TiCu (space group P-6m2); WC; DOS near EF (about ±0.2 eV) 1.171 states/eV per atom; Fermi-surface average of vF 2.725 10⁵ m/s
tetragonal HfN2V (space group P4/mmm, #123); SevenNet-0 (machine-learned potential); stiffness matrix element C44 36.97 GPa; polycrystalline Poisson's ratio ν (Hill average) 0.406; aggregate compressional wave velocity VP 5.978 km s⁻¹; transverse sound velocity vt of the polycrystalline aggregate 2.374 km s⁻¹; Debye temperature derived from elastic moduli 365.6 K
delta3-MoN, (0001) in-plane biaxial strain of -1%; PBE; εzz (z normal to the (0001) plane) 0.594 %
monoclinic CdPTe3 (space group C2/m, #12); PBE+D3(BJ); wavenumber of the lowest-lying optical phonon at the Brillouin zone centre (negative if imaginary) -33.97 cm⁻¹
rhombohedral B2O6ScY (space group R-3, #148), (0001) in-plane biaxial strain of +2%; LDA; cell volume per atom 10.6 A^3/atom
ScAlP2 (space group P3m1), at 2 GPa; PBE (remark: without LO-TO splitting); ω_max(Γ) 394 cm⁻¹
V5Ga3Al (space group P63/mcm); PBE; enthalpy of formation -0.16 eV/atom
AsCNb2 MAX phase, (0001) in-plane biaxial strain of -1.2%; PET-OMat-S (machine-learned potential); E(ε) − E(0) 3.986 meV atom⁻¹; average in-plane stress (σxx + σyy)/2 (tensile > 0) -3.663 GPa
Y2InN3 (space group P-3m1), at 5 GPa; HSE06+D3(BJ)-ATM; computed Eg^dir 3.034 eV
orthorhombic B8LaThW2 (space group Amm2, #38), (001) in-plane biaxial strain of +1.5%; PBEsol; DOS near EF (about ±0.4 eV) 0.251 states/eV per atom; E(ε) − E(0) 8.030 meV atom⁻¹; average in-plane stress (σxx + σyy)/2 (tensile > 0) 7.284 GPa
SnF2Br2 (space group Cmmm), +2.4% biaxial strain in the (010) plane, other dimensions held; r2SCAN+D3(BJ); wavenumber of the lowest-lying optical phonon at the Brillouin zone centre (negative if imaginary) 51.81 cm⁻¹
cubic Ag3BY (space group Pm-3m, #221); PET-OMat-S (machine-learned potential); aggregate compressional wave velocity VP 4.217 km s⁻¹; transverse sound velocity vt of the polycrystalline aggregate 1.995 km s⁻¹; Debye temperature derived from elastic moduli 255.0 K
cubic CoFePd2 (space group Fm-3m, #225), cell parameters taken from FeCoMn2; r2SCAN; magnetic moment 1.44 Bohr magnetons per atom
hexagonal HfMoS4 (space group P-6m2, #187); rVV10; DOS near EF (about ±0.2 eV) 0.221 states/eV per atom; polycrystalline shear modulus in the Voigt-Reuss-Hill approximation 22.98 GPa; E_Hill 59.80 GPa; stiffness matrix element C11 159.9 GPa; stiffness matrix element C12 63.34 GPa; stiffness matrix element C13 10.96 GPa
tetragonal Na2NbO6Sb (space group P4/mmm, #123); MACE-MPA-0 (machine-learned potential); enthalpy of formation -2.11 eV/atom
monoclinic AlN5Sc2Y2 (space group Cm, #8), uniaxial strain ∥ [100]: -3.6%; PBEsol; longest Al bond length in the first coordination shell 2.330 Å; ⟨ε⊥⟩ 0.980 %